First-principles data

A neutral phosphorus vacancy (site 3 of 3) in rhombohedral Al2B2P3Sb (space group No. 160) (32-atom cell, μ_i = μ_i(pure element)) was studied in MACE-MPA-0 (machine-learned potential), where its ΔE_f equals 1.45 eV.
Within PBEsol, a neutral interstitial argon atom in trigonal RbGeO6I (space group No. 149) (27-atom cell, μ_i = μ_i(pure element)) is found to have a ΔE_f of 1.09 eV.
A neutral chlorine vacancy (6-fold site) in tetragonal IrNaRb2Cl6 (space group No. 87) (30-atom cell, μ_i = μ_i(pure element)) was studied in PBEsol, where its ΔE_f equals 2.92 eV.
Within r2SCAN, a neutral Ga vacancy in Nb2Co2GaBi (space group I-42d) (24-atom cell, from the pure elements) is found to have a ΔE_f of 5.23 eV.
A neutral Ga-on-Ba antisite in BaAu3Ga2 (space group P6/mmm) (36-atom cell, from the pure elements) was studied in HSE06 (remark: doubtful: it includes the strain energy of another functional's geometry), where its ΔE_f equals 2.16 eV.
Within HSE06, a neutral In vacancy in SrAgIn2 (space group Cmcm) (32-atom cell, from the pure elements) (remark: doubtful: it includes the strain energy of another functional's geometry) is found to have a ΔE_f of 1.16 eV.
A neutral native oxygen interstitial in rhombohedral ScYO2 (space group No. 166) (28-atom cell, μ_i = μ_i(pure element)) was studied in PBEsol, where its ΔE_f equals -5.68 eV.
A neutral platinum vacancy in orthorhombic PtScMg (space group No. 62) (24-atom cell, μ_i = μ_i(pure element)) was studied in r2SCAN, where its ΔE_f equals 3.19 eV.
A neutral gallium vacancy (site 3 of 3) in tetragonal Ga3MgCa4 (space group No. 123) (32-atom cell, μ_i = μ_i(pure element)) was studied in HSE06 (remark: doubtful: it includes the strain energy of another functional's geometry), where its ΔE_f equals 0.90 eV.
Within PBEsol, a neutral aluminum vacancy (next to 2 As and 2 Sb) in orthorhombic Al4In4As3Sb5 (space group No. 42) (32-atom cell, μ_i = μ_i(pure element)) is found to have a ΔE_f of 2.54 eV.
A neutral Te-on-Mo antisite (site 3 of 4) in Mo2RuTe4 (space group P1) (28-atom cell, from the pure elements) was studied in r2SCAN, where its ΔE_f equals 3.82 eV.
A neutral Si vacancy (site 2 of 5) in Ge4Si7C (space group R3) (24-atom cell, from the pure elements) was studied in HSE06 (remark: doubtful: it includes the strain energy of another functional's geometry), where its ΔE_f equals 2.62 eV.
A neutral native sulfur interstitial in orthorhombic Cd6SSe2Te3 (space group No. 25) (24-atom cell, μ_i = μ_i(pure element)) was studied in r2SCAN, where its ΔE_f equals 0.82 eV.
A neutral Zn-on-Ni antisite in ScNi4Zn (space group F-43m) (24-atom cell, from the pure elements) was studied in r2SCAN, where its ΔE_f equals 0.09 eV.
Within MACE-MPA-0 (machine-learned potential), a neutral indium vacancy (site 2 of 2) in trigonal AlIn3Cu4O8 (space group No. 164) (48-atom cell, μ_i = μ_i(pure element)) is found to have a ΔE_f of 5.02 eV.
Neutral antisite calcium on the tin sublattice in hexagonal SnCa3 (space group No. 194) (Sn-rich case, periodic cell with 24 atoms) was studied in r2SCAN, where its ΔE_f equals 4.90 eV.